r²SCAN+rVV10 gives the (0001) surface of BAs (space group R-3m) a surface energy of 1.80 J/m2.
r2SCAN meta-GGA gives the (010) facet of HgAgK<sub>3</sub>Sb<sub>2</sub> (space group Pc) a surface energy of 0.25 J/m2.